DFT results

Sc2BAlN4 (P3m1); r2SCANh; computed smallest direct gap 3.640 eV
SrBi2O4 (C2/m), -2% uniaxial strain along [001]; HSE06+D3(BJ); computed smallest direct gap 3.809 eV; energy relative to the unstrained cell 0.780 meV/atom; uniaxial stress, positive in tension -0.776 GPa
wurtzite-derived beryllium silicon nitride, biaxially strained by -1.6% in the (001) plane; DD-RSH-CAM; computed smallest direct gap 7.704 eV
monoclinic ordered Cd0.25Zn0.75Se0.5Te0.5 (Pm); SCAN; computed smallest direct gap 0.910 eV
trigonal GeSi2 (P-3m1); SCAN+rVV10; computed smallest direct gap 1.575 eV
beta-MoSi2 (P6222), -1.2% biaxial strain in the (10-10) plane; HSE06; computed smallest direct gap 1.043 eV; energy relative to the unstrained cell 6.672 meV/atom; mean in-plane stress, positive in tension -6.904 GPa
Li2TlPO4 (I-42m); HSEsol; computed smallest direct gap 4.471 eV; hole mass (harmonic mean over directions) 0.872 m_e; elastic constant C11 99.09 GPa; elastic constant C12 75.60 GPa; elastic constant C13 42.63 GPa; elastic constant C33 98.05 GPa
monoclinic AlSeI (C2/m); DD-r2SCANH; computed smallest direct gap 3.847 eV
tetragonal Li2NaBrI2 (I4/mmm), pressure: 2 GPa; WC; computed smallest direct gap 4.148 eV
rhombohedral TeSO6 (R-3); HSE06; computed smallest direct gap 3.132 eV
monoclinic ZrZn2O4 (C2/m); DD-RSH-CAM; computed smallest direct gap 6.056 eV
tetragonal LiBGeO4 (I-4), constrained to the LiBSiO4 lattice; DD-RSH-CAM; computed smallest direct gap 9.706 eV